[DFT-r2SCAN] TiTa3N4 (space group Pm-3m): principal EFG component Vzz at the Ti site = 0.00 ×10²¹ V/m², principal EFG component Vzz at the Ta site = 2.03 ×10²¹ V/m², Ta quadrupolar asymmetry parameter ηQ = 0.00, magnitude of e²qQ/h at the Ta site = 156 MHz, highest nuclear quadrupole resonance frequency of tantalum = 33.4 MHz
[DFT-r2SCAN] Mn-Fe-Zn compound MnFeZn (space group No. 107): principal EFG component Vzz at the Mn site = -1.42 ×10²¹ V/m², Mn quadrupolar asymmetry parameter ηQ = 0.00, magnitude of e²qQ/h at the Mn site = 11.3 MHz, highest nuclear quadrupole resonance frequency of manganese = 3.40 MHz, principal EFG component Vzz at the Fe site = 0.43 ×10²¹ V/m², Fe quadrupolar asymmetry parameter ηQ = 0.00
[r2SCAN+rVV10] CaTe2 (calcium telluride) (space group No. 140): principal EFG component Vzz at the Ca site = 0.25 ×10²¹ V/m², Ca quadrupolar asymmetry parameter ηQ = 0.00, magnitude of e²qQ/h at the Ca site = 0.251 MHz, highest nuclear quadrupole resonance frequency of calcium = 0.054 MHz, principal EFG component Vzz at the Te site = 73.3 ×10²¹ V/m², Te quadrupolar asymmetry parameter ηQ = 0.17
[r2SCAN+U+rVV10] FeF4 (space group P21/c): principal EFG component Vzz at the Fe site = -3.44 ×10²¹ V/m², Fe quadrupolar asymmetry parameter ηQ = 0.14